Simulation summary

Formula & System & Method & Remark & ΔH(298 K) relative to separated reactants [kJ/mol] \\
\hline
reactant complex (RC) for the insertion reaction RuF₅ + SiCl₂ → Ru(SiCl₂F)F₄ in the gas phase & spin quartet & PBE0-D3(BJ)//ωB97X-D3(BJ) & not checked against measurements & -152.7 \\
reactant complex of the gas-phase protolysis Nb((CH3)3CN)(N(CH3)2)3 + H2O2 → Nb((CH3)3CN)(N(CH3)2)2(OOH) + HN(CH3)2 & spin-zero state & ωB97M-V//ωB97X-D3(BJ) & not checked against measurements & -35.7 \\
product complex of the gas-phase ligand exchange Cu(P(CH3)3)(acac) + Al(CH3)3 → Cu(P(CH3)3)(CH3) + Al(acac)(CH3)2 & singlet; acac: acetylacetonate & PW6B95-D3(BJ)//ωB97X-D3(BJ) & not checked against measurements & -152.8 \\
prereaction complex for the ligand exchange PtCl₂(CO)₂(g) + Ga(CH₃)₃(g) → Pt(CH₃)Cl(CO)₂(g) + Ga(CH₃)₂Cl(g) & spin-zero state & PBE0-D3(BJ)//ωB97X-D3(BJ) & not checked against measurements & -30.9 \\
pre-reaction complex of the gas-phase reaction MoO₂Br₂ + Si(NH₂)₃ → MoOBr₂ + Si(O)(NH₂)₃ & doublet; second reactant: a molecular model of a K centre, which is a threefold Si with an unpaired electron; surface modeled: silicon nitride & r2SCAN-D4//ωB97X-D3(BJ) & not checked against measurements & -83.0 \\
the reactant complex of the gas-phase protolysis Pt(acac)2 + HN(CH3)2 → Pt(N(CH3)2)(acac) + Hacac & singlet; Hacac: acetylacetone (enol), acac: acetylacetonate & PBE0-D3(BJ)//ωB97X-D3(BJ) & not checked against measurements & -32.8 \\
prereaction complex for the ligand exchange IrH₂F₄(g) + AlH₃(g) → IrH₃F₃(g) + AlH₂F(g) & doublet state & PW6B95-D3(BJ)//ωB97X-D3(BJ) & not checked against measurements; a species has a lower, rearranged form; strong spin-orbit coupling is left out & -202.5 \\
pre-reactive complex for the oxidative addition reaction CoH(PF₃)₃ + CH₃CH₂I → CoH(C₂H₅)I(PF₃)₃ in the gas phase & spin-zero state & PBE0-D3(BJ)//ωB97X-D3(BJ) & not checked against measurements & -109.1 \\